Computed values

According to r²SCAN, orthorhombic SrPtO3 [Pnma, no. 62] has an atomic volume of 12.7 Å^3/atom.

According to r²SCAN+rVV10, a neutral Ge vacancy in Be2Ge3As2Te [P-4m2] has a vacancy-induced Δμ_tot of 0.00 μB.

According to r²SCAN+rVV10, Ge3Se4Br4 [P-42m] has an atomic volume of 34.2 Å^3/atom.

According to a search for surface states (r²SCAN), Ba2(SO4)2·H2O [P3121] (remark: may differ on a face or cut of like energy) has a surface band gap (semilocal DFT) of 5.58 eV.

At the r²SCAN level, a (211) slab of tetragonal CuAlSn2As4 [I-42m, no. 121] shows a surface energy of 0.73 J/m².

According to r²SCAN, tetragonal CoIr2Pt2Al4 [I4/mmm, no. 139] has a crystallographic density Dx of 12.97 g/cm3, a cohesive energy per atom of 5.83 eV atom⁻¹ and an electronic DOS g(EF) of 0.242 per eV per atom.

At the r²SCAN+U+rVV10 level, Na2Co5O10 [P-1] shows a crystallographic density Dx of 4.46 g/cm3.

At the r²SCAN level, a (012) slab of monoclinic Ti4GeSi3 [P2_1/m, no. 11] shows a vacuum work function of 4.06 eV.